compound, theory, remark, migration barrier of the interstitial H (along [1-100]) [eV], migration barrier of the interstitial H (along [11-2-2]) [eV]
H migration along the hcp Ru (11-23)[1-100] symmetric tilt GB, DFT (PBEsol), the same calculation in r2SCAN missed its lab check, 0.32, 0.58